DFT results

formula & case & theory & remark & result \\
\hline
α-cristobalite SiO2(101) with 4.9 single silanols per nm² & reaction O-SiMe3* + BCl3 → O-BCl2* + SiMe3Cl (inhibitor's displacement; following O-H* + SiMe3(NMe2) → O-SiMe3* + HNMe2; the grafted Si is bonded to one O of the surface), 1.63 nm² cell & rev-vdW-DF2//r2SCAN+rVV10 & not checked against measurements & activation barrier (from the adsorbed state) 1.81 eV; transition-state energy (relative to the separated reactants) 1.25 eV; reverse barrier (from the adsorbed products) 2.03 eV; overall barrier (largest rise from any state to a later one, desorption included) 1.81 eV \\
H-terminated Si(110) except at the reaction site & reaction SbH3(g) → SbH2* + H* (dissociative adsorption) at two bonded surface atoms (bare Si and bare Si), 1.25 nm² supercell & r2SCAN+rVV10 & this method missed its lab check on barriers & activation barrier (from the adsorbed state) 0.12 eV; transition-state energy (relative to the separated reactants) -0.42 eV; reverse barrier 2.36 eV \\